Within RPBE on rescaled rev-vdW-DF2 geometries, O_Ru in RuAl(100) (Al-terminated, site depth 1.3 Å) (off-site relaxation of O) (remark: the same calculation in rev-vdW-DF2 missed its lab check on pure metals) is found to have an E$_{sub}$ (O from H$_2$O(g) − H$_2$(g), Ru to Ru(s)) of 0.07 eV and an E$_{segr}$ from a like site at 4.3 Å depth to this site (negative if exothermic) of -2.53 eV. Within r²SCAN+rVV10 on rescaled rev-vdW-DF2 geometries, Ti substituting for one Pt atom in the first layer of the Pt(111) surface (remark: the same calculation in rev-vdW-DF2 missed its lab check on pure metals) is found to have a substitution energy E$_{sub}$ (Ti on the Pt site, elemental solid reference states) of -3.32 eV and an E$_{segr}$ from a like site at 4.6 Å depth to this site (negative if exothermic) of 0.97 eV. Within RPBE on rescaled rev-vdW-DF2 geometries, Ga in place of one Si atom 4.4 Å below the Si-terminated tetragonal MoSi2(112) surface (remark: the same calculation in rev-vdW-DF2 missed its lab check on pure metals) is found to have an E$_{subst}$ for Ga replacing Si, with μ(Ga) = E(GaH$_3$, gas) − (3/2)E(H$_2$, gas) and μ(Si) = E(solid Si) per atom of -0.48 eV. Within rev-vdW-DF2, F substituting for one Cu atom in the first layer of the Cu(111) surface (off-site relaxation of F) (remark: this method missed its lab check on pure metals) is found to have a formation energy of substitutional F on the Cu site relative to HF(g) − 1/2 H$_2$(g) and Cu(s) of 0.30 eV and an E$_{segr}$ from a like site at 4.1 Å depth to this site (negative if exothermic) of -1.51 eV. Within r2SCAN meta-GGA, substitutional Ru on the Ti site in amorphous Ti$_{38}$B$_{25}$N$_{37}$ (average over sites) (remark: not checked against measurements; a learned potential made the glass) is found to have a formation energy of the substitutional atom, bulk Ru and Ti references of 2.66 eV. Within r²SCAN+rVV10 on rescaled rev-vdW-DF2 geometries, Ge in place of one Al atom 1.1 Å below the Al-terminated Al3Ti(110) surface (remark: the same calculation in rev-vdW-DF2 missed its lab check on pure metals) is found to have a substitution energy E$_{sub}$ (Ge on the Al site, elemental solid reference states) of -0.21 eV and an E$_{segr}$ from a like site at 4.0 Å depth to this site (negative if exothermic) of -0.01 eV. Zr substituting for one Rh atom in the first layer of the Rh(111) surface was studied in RPBE on rescaled rev-vdW-DF2 geometries (remark: the same calculation in rev-vdW-DF2 missed its lab check on pure metals), where its substitution energy E$_{sub}$ (Zr on the Rh site, elemental solid reference states) equals -2.36 eV and its E$_{segr}$ from a like site at 4.3 Å depth to this site (negative if exothermic) equals -0.27 eV. C in place of one Al atom in the top plane of the Al-terminated γ-TiAl(110) surface (indices of the four-atom cell, C relaxes off the site) was studied in rev-vdW-DF2 (remark: this method missed its lab check on pure metals), where its formation energy of substitutional C at the Al site with respect to CH$_4$(g) − 2 H$_2$(g) and Al(s) equals 2.27 eV and its E$_{segr}$ from a like site at 5.5 Å depth to this site (negative if exothermic) equals -0.78 eV. Within RPBE on rescaled rev-vdW-DF2 geometries, In in place of one Ir atom 1.8 Å below the Ir(100) surface (remark: the same calculation in rev-vdW-DF2 missed its lab check on pure metals; the real surface reconstructs, unlike this one) is found to have an E$_{subst}$ for In replacing Ir, with μ(In) = E(InH$_3$, gas) − (3/2)E(H$_2$, gas) and μ(Ir) = E(solid Ir) per atom of -0.84 eV and an E$_{segr}$ from a like site at 3.8 Å depth to this site (negative if exothermic) of 0.15 eV. Within r²SCAN+rVV10 on rescaled rev-vdW-DF2 geometries, W in place of one Mo atom 2.5 Å below the Mo(111) surface (remark: the same calculation in rev-vdW-DF2 missed its lab check on pure metals) is found to have a substitution energy E$_{sub}$ (W on the Mo site, elemental solid reference states) of 0.04 eV and an E$_{segr}$ from a like site at 5.2 Å depth to this site (negative if exothermic) of 0.01 eV. Within rev-vdW-DF2, Ru/Si-terminated CsCl-type RuSi(110) with one Ru atom replaced by In at a depth of 2.2 Å (remark: this method missed its lab check on pure metals) is found to have an E$_{subst}$ for In replacing Ru, with μ(In) = E(InH$_3$, gas) − (3/2)E(H$_2$, gas) and μ(Ru) = E(solid Ru) per atom of 1.25 eV and an E$_{segr}$ from a like site at 4.2 Å depth to this site (negative if exothermic) of -0.97 eV. one N-for-Al substitution 5.3 Å deep in Al$_3$Ta(110) with Al termination (off-site relaxation of N) was studied in RPBE on rescaled rev-vdW-DF2 geometries (remark: the same calculation in rev-vdW-DF2 missed its lab check on pure metals), where its E$_{subst}$ for N replacing Al, with μ(N) = E(NH$_3$, gas) − (3/2)E(H$_2$, gas) and μ(Al) = E(solid Al) per atom equals 2.75 eV.